Task: estimate the r2SCAN with HSE06 band edges result for the BAs(110)/NbPt2 interface (remark: this method failed its lab check).
Answer: electron barrier 1.48 eV and hole barrier 0.28 eV

Task: estimate the r2SCAN with HSE06 band edges result for Ti2Pd3 on 3C-SiC(110) (remark: this method failed its lab check).
Answer: electron barrier 0.52 eV and hole barrier 1.70 eV